With TASK on r2SCAN geometries, we obtain for Sn-doped InGaZnO₄ (R3m, 6.25% of In sites, 7.7×10²⁰ cm⁻³) (non-SOC calculation, crystal with distinct Ga and Zn layers, ordered array of charge-neutral dopants, undoped lattice constants from r2SCAN) (remark: the same calculation in HSE06 missed its lab check) an E_F − E_V of 3.461 eV, a blue shift of the absorption edge of 0.792 eV, an optical m* for n-type carriers of 0.409 mₑ and an unscreened Drude plasma energy of 1.61 eV.
With HSE06 on r2SCAN geometries, we obtain for Nb-substituted InGaZnO₄ (R3m, 11.1% of the Ga sublattice, 1.4×10²¹ cm⁻³) (host crystal with unmixed Ga and Zn layers at its undoped r2SCAN lattice constants, regularly spaced neutral dopants on sites with mirror symmetry only, without spin-orbit effects) (remark: this method missed its lab check; another form is close in energy, and other methods may prefer it) an E_F − E_V of 4.274 eV, a blue shift of the absorption edge of 1.285 eV, an optical m* for n-type carriers of 0.462 mₑ and an unscreened Drude plasma energy of 2.02 eV.
Calculations on c-Si (Fd-3m) at a substitutional Bi doping level of 2.3×10²⁰ cm⁻³ (atomic fraction 0.463%) (periodically doped with neutral impurities, r2SCAN cell parameters from before doping, excluding SOC) with TASK on r2SCAN geometries (remark: the same calculation in HSE06 missed its lab check) yield an E_F − E_V of 1.123 eV, an optical m* for n-type carriers of 0.318 mₑ and an unscreened Drude plasma energy of 0.997 eV.
With DFT (r2SCAN), we obtain for 7.6×10²⁰ cm⁻³ Te-doped SiC (polytype 3C, F-43m, C-site dopant fraction 1.56%) (periodically doped with neutral impurities, r2SCAN cell parameters from before doping, excluding SOC) (remark: the same calculation in HSE06 missed its lab check; the Fermi level is uncertain) an E_F − E_V of 2.086 eV.
Calculations on Si (Fd-3m) with As on 3.12% of the Si sites (1.5×10²¹ cm⁻³) (periodic array of neutral dopants, at the undoped r2SCAN lattice, no spin-orbit coupling) with HSE06 on r2SCAN geometries (remark: this method missed its lab check) yield an E_F − E_V of 1.455 eV, an optical m* for n-type carriers of 0.358 mₑ and an unscreened Drude plasma energy of 2.44 eV.
Calculations on P63mc GaN containing 1.2×10²¹ cm⁻³ of Se_N substitutional defects (2.78% of N sites) (periodically doped with neutral impurities, r2SCAN cell parameters from before doping, excluding SOC) with DFT (r2SCAN) (remark: the same calculation in HSE06 missed its lab check) yield an E_F − E_V of 3.617 eV, a blue shift of the absorption edge of 1.479 eV, an optical m* for n-type carriers of 0.469 mₑ and an unscreened Drude plasma energy of 1.89 eV.
Calculations on ZnO:Hf (P6₃mc) with [Hf] = 5.9×10²⁰ cm⁻³ (1.39% of Zn sites) (periodically doped with neutral impurities, r2SCAN cell parameters from before doping, excluding SOC) with DFT (r2SCAN) (remark: the same calculation in HSE06 missed its lab check) yield an E_F − E_V of 2.414 eV, a blue shift of the absorption edge of 1.319 eV, an optical m* for n-type carriers of 0.472 mₑ and an unscreened Drude plasma energy of 1.85 eV.
Calculations on Zr-substituted InGaZnO₄ (R3m, 25% of the In sublattice, 3.1×10²¹ cm⁻³) (non-SOC calculation, crystal with distinct Ga and Zn layers, ordered array of charge-neutral dopants, undoped lattice constants from r2SCAN) with DFT (r2SCAN) (remark: the same calculation in HSE06 missed its lab check; the Fermi level is uncertain) yield an E_F − E_V of 3.704 eV and a blue shift of the absorption edge of 1.960 eV.
With LAK on r2SCAN geometries, we obtain for P-substituted SiGe (F-43m, 0.926% P occupancy on the Ge site, 2.2×10²⁰ cm⁻³) (ordered alloy, periodically repeated neutral dopants, lattice constants fixed at the undoped r2SCAN values, no SOC) (remark: the same calculation in HSE06 missed its lab check) an E_F − E_V of 1.197 eV, an optical m* for n-type carriers of 0.334 mₑ and an unscreened Drude plasma energy of 0.947 eV.
With LAK on r2SCAN geometries, we obtain for Ge:Bi (Fd-3m, 3.12 at.% substitutional, N_Bi = 1.4×10²¹ cm⁻³) (neutral dopants on a regular lattice, r2SCAN cell of the dopant-free crystal, SOC off, L valley used for the CBM) (remark: the same calculation in HSE06 missed its lab check; the Fermi level is uncertain; the sampled k-points may miss some valleys) an E_F − E_V of 1.123 eV and a blue shift of the absorption edge of 0.368 eV.
Calculations on InGaZnO4 (R3m) with Ta on 6.25% of the In sites (7.7×10²⁰ cm⁻³) (crystal with Ga and Zn in separate layers, periodic array of neutral dopants, at the undoped r2SCAN lattice, no spin-orbit coupling) with DFT (r2SCAN) (remark: the same calculation in HSE06 missed its lab check; the Fermi level is uncertain) yield an E_F − E_V of 3.089 eV and a blue shift of the absorption edge of 1.368 eV.
Calculations on SnO2 (P42/mnm) with Sb on 4.17% of the Sn sites (1.1×10²¹ cm⁻³) (periodic array of neutral dopants, at the undoped r2SCAN lattice, no spin-orbit coupling) with LAK on r2SCAN geometries (remark: the same calculation in HSE06 missed its lab check; the Fermi level is uncertain) yield an E_F − E_V of 3.303 eV and a blue shift of the absorption edge of 1.301 eV.
Calculations on InGaZnO4 (R3m) with Si on 25% of the In sites (3.1×10²¹ cm⁻³) (crystal with Ga and Zn in separate layers, periodic array of neutral dopants, at the undoped r2SCAN lattice, no spin-orbit coupling) with HSE06 on r2SCAN geometries (remark: this method missed its lab check) yield an E_F − E_V of 4.461 eV, a blue shift of the absorption edge of 1.471 eV, an optical m* for n-type carriers of 0.663 mₑ and an unscreened Drude plasma energy of 2.53 eV.
With LAK on r2SCAN geometries, we obtain for Sn-substituted InGaZnO₄ (R3m, 25% of the In sublattice, 3.1×10²¹ cm⁻³) (non-SOC calculation, crystal with distinct Ga and Zn layers, ordered array of charge-neutral dopants, undoped lattice constants from r2SCAN) (remark: the same calculation in HSE06 missed its lab check; the Fermi level is uncertain) an E_F − E_V of 3.658 eV and a blue shift of the absorption edge of 1.685 eV.
Calculations on 3C-SiC (F-43m) with Sb on 0.926% of the Si sites (4.5×10²⁰ cm⁻³) (periodic array of neutral dopants, at the undoped r2SCAN lattice, no spin-orbit coupling) with LAK on r2SCAN geometries (remark: the same calculation in HSE06 missed its lab check) yield an E_F − E_V of 2.401 eV, an optical m* for n-type carriers of 0.337 mₑ and an unscreened Drude plasma energy of 1.35 eV.
Calculations on SiC (polytype 3C, space group F-43m, dopant Sb, Si-site dopant occupancy 6.25%, concentration 3.0×10²¹ cm⁻³) (periodically doped with neutral impurities, r2SCAN cell parameters from before doping, excluding SOC) with DFT (r2SCAN) (remark: the same calculation in HSE06 missed its lab check) yield an E_F − E_V of 2.624 eV, an optical m* for n-type carriers of 0.418 mₑ and an unscreened Drude plasma energy of 3.16 eV.
Calculations on Sn-substituted InAs (F-43m, 3.7% Sn occupancy on the In site, 6.6×10²⁰ cm⁻³) (neutral dopants in a periodic supercell, lattice constants fixed at the undoped r2SCAN+rVV10 values, without SOC) with DFT (r2SCAN) (remark: the same calculation in HSE06 missed its lab check; the band is ill-defined at some k-points; the Fermi level is uncertain; the sampled k-points may miss some valleys) yield an E_F − E_V of 1.432 eV and a blue shift of the absorption edge of 1.408 eV.
Calculations on SnO₂ (P42/mnm) with a substitutional bromine concentration of 1.1×10²¹ cm⁻³ (2.08% of the oxygen positions) (periodic array of neutral dopants, at the undoped r2SCAN lattice, site symmetry m, no spin-orbit coupling) with TASK on r2SCAN geometries (remark: the same calculation in HSE06 missed its lab check; another form is close in energy, and other methods may prefer it) yield an E_F − E_V of 3.844 eV, a blue shift of the absorption edge of 1.386 eV, an optical m* for n-type carriers of 0.414 mₑ and an unscreened Drude plasma energy of 1.96 eV.
Calculations on β-Ga₂O₃ (C2/m) with substitutional Zr_Ga at a concentration of 1.6×10²¹ cm⁻³ (4.17% of Ga sites) (periodic supercell, dopant charge state q = 0, site next to 6 O, undoped r2SCAN cell parameters, site point group m, SOC not included) with LAK on r2SCAN geometries (remark: the same calculation in HSE06 missed its lab check) yield an E_F − E_V of 4.676 eV, a blue shift of the absorption edge of 1.444 eV, an optical m* for n-type carriers of 0.492 mₑ and an unscreened Drude plasma energy of 2.11 eV.
With HSE06 on r2SCAN geometries, we obtain for Si₃Ge (space group P-4m2) with substitutional P occupying 2.08% of the Si sublattice (7.5×10²⁰ atoms/cm³) (ordered alloy, periodic array of neutral dopants, site beside 4 Si, at the undoped r2SCAN lattice, site symmetry -42m, no spin-orbit coupling) (remark: this method missed its lab check; another form is close in energy, and other methods may prefer it; the sampled k-points may miss some valleys) an E_F − E_V of 1.275 eV, an optical m* for n-type carriers of 0.439 mₑ and an unscreened Drude plasma energy of 1.54 eV.
With DFT (r2SCAN), we obtain for β-Ga₂O₃ (C2/m) with substitutional Si_Ga at a concentration of 3.2×10²¹ cm⁻³ (8.33% of Ga sites) (uncharged dopants in a regular array, each next to 4 oxygen atoms, r2SCAN lattice as before doping, SOC ignored) (remark: the same calculation in HSE06 missed its lab check) an E_F − E_V of 4.781 eV, a blue shift of the absorption edge of 1.831 eV, an optical m* for n-type carriers of 0.605 mₑ and an unscreened Drude plasma energy of 2.69 eV.
With TASK on r2SCAN geometries, we obtain for Sb-substituted SiGe (F-43m, 3.12% Sb occupancy on the Si site, 7.3×10²⁰ cm⁻³) (ordered alloy, periodically repeated neutral dopants, lattice constants fixed at the undoped r2SCAN values, no SOC) (remark: the same calculation in HSE06 missed its lab check) an E_F − E_V of 1.303 eV, an optical m* for n-type carriers of 0.359 mₑ and an unscreened Drude plasma energy of 1.68 eV.
With LAK on r2SCAN geometries, we obtain for N-doped 4H-SiC (P6₃mc, 1.0×10²¹ cm⁻³, 2.08% of C sites substituted) (neutral impurity under periodic boundary conditions, cubic-like (k) site surrounded by 4 Si, site-symmetry group 3m, cell held at the undoped r2SCAN lattice, without spin-orbit coupling) (remark: the same calculation in HSE06 missed its lab check; another form is close in energy, and other methods may prefer it) an E_F − E_V of 3.295 eV, an optical m* for n-type carriers of 0.436 mₑ and an unscreened Drude plasma energy of 1.79 eV.
Calculations on SiC (polytype 3C, space group F-43m, dopant As, C-site dopant occupancy 3.12%, concentration 1.5×10²¹ cm⁻³) (periodically doped with neutral impurities, r2SCAN cell parameters from before doping, excluding SOC) with TASK on r2SCAN geometries (remark: the same calculation in HSE06 missed its lab check; the Fermi level is uncertain) yield an E_F − E_V of 2.397 eV.
Calculations on W-substituted InGaZnO₄ (R3m, 11.1% of the In sublattice, 1.4×10²¹ cm⁻³) (host crystal with unmixed Ga and Zn layers at its undoped r2SCAN lattice constants, regularly spaced neutral dopants on sites with mirror symmetry only, without spin-orbit effects) with LAK on r2SCAN geometries (remark: the same calculation in HSE06 missed its lab check; dopant states pin the Fermi level, so the carrier count is an estimate) yield an E_F − E_V of 2.823 eV and a blue shift of the absorption edge of 0.844 eV.
Calculations on In₂O₃ (cubic, Ia-3) with 6.25% Hf occupancy of the In sublattice (1.9×10²¹ cm⁻³) (charge-neutral periodic doping, site bonded to 6 oxygen atoms, cell fixed to the undoped r2SCAN lattice, dopant site symmetry 2, no spin-orbit interaction) with DFT (r2SCAN) (remark: the same calculation in HSE06 missed its lab check; another form is close in energy, and other methods may prefer it) yield an E_F − E_V of 3.415 eV, a blue shift of the absorption edge of 1.792 eV, an optical m* for n-type carriers of 0.481 mₑ and an unscreened Drude plasma energy of 2.34 eV.
Calculations on Si3Ge (P-4m2) with P on 12.5% of the Ge sites (1.5×10²¹ cm⁻³) (ordered alloy, periodic array of neutral dopants, at the undoped r2SCAN lattice, no spin-orbit coupling) with HSE06 on r2SCAN geometries (remark: this method missed its lab check; the sampled k-points may miss some valleys) yield an E_F − E_V of 1.392 eV, an optical m* for n-type carriers of 0.444 mₑ and an unscreened Drude plasma energy of 2.16 eV.
With TASK on r2SCAN geometries, we obtain for 4H-SiC (P63mc) at a substitutional As doping level of 7.6×10²⁰/cm³ (1.56% of C lattice sites) (neutral dopants periodically arranged on hexagonal sites (4 Si neighbors, symmetry 3m), undoped lattice constants from r2SCAN, SOC omitted) (remark: the same calculation in HSE06 missed its lab check; another form is close in energy, and other methods may prefer it; the Fermi level is uncertain) an E_F − E_V of 3.174 eV.
Calculations on InP (F-43m) with Se on 1.56% of the P sites (3.1×10²⁰ cm⁻³) (periodic array of neutral dopants, at the undoped r2SCAN+rVV10 lattice, no spin-orbit coupling) with DFT (r2SCAN) (remark: the same calculation in HSE06 missed its lab check; the sampled k-points may miss some valleys) yield an E_F − E_V of 1.886 eV, a blue shift of the absorption edge of 0.883 eV, an optical m* for n-type carriers of 0.262 mₑ and an unscreened Drude plasma energy of 1.27 eV.
Calculations on InAs (F-43m) with S on 3.12% of the As sites (5.6×10²⁰ cm⁻³) (periodic array of neutral dopants, at the undoped r2SCAN+rVV10 lattice, no spin-orbit coupling) with TASK on r2SCAN geometries (remark: the same calculation in HSE06 missed its lab check; the sampled k-points may miss some valleys) yield an E_F − E_V of 1.895 eV, a blue shift of the absorption edge of 1.366 eV, an optical m* for n-type carriers of 0.269 mₑ and an unscreened Drude plasma energy of 1.69 eV.
With DFT (r2SCAN), we obtain for Si3Ge (P-4m2) with As on 12.5% of the Ge sites (1.5×10²¹ cm⁻³) (ordered alloy, periodic array of neutral dopants, at the undoped r2SCAN lattice, no spin-orbit coupling) (remark: the same calculation in HSE06 missed its lab check; the sampled k-points may miss some valleys) an E_F − E_V of 1.054 eV, an optical m* for n-type carriers of 0.461 mₑ and an unscreened Drude plasma energy of 2.12 eV.
With HSE06 on r2SCAN geometries, we obtain for Sb-doped 4H-SiC (P6₃mc, 1.0×10²¹ cm⁻³, 2.08% of Si sites substituted) (neutral dopants periodically arranged on hexagonal sites (4 C neighbors, symmetry 3m), undoped lattice constants from r2SCAN, SOC omitted) (remark: this method missed its lab check; another form is close in energy, and other methods may prefer it) an E_F − E_V of 3.420 eV, an optical m* for n-type carriers of 0.417 mₑ and an unscreened Drude plasma energy of 1.83 eV.